AlB2-type TaB2 (P6/mmm, hexagonal), single copper impurity atom / DFT (r2SCAN) / E_sol(Cu): 0.50 eV / solution enthalpy ΔH_sol of Cu at the solid solubility limit: 0.50 eV / relaxation volume of the Cu solute: 7.6 Å^3 / enthalpy of solution at saturation relative to that from the pure element: 0.00 eV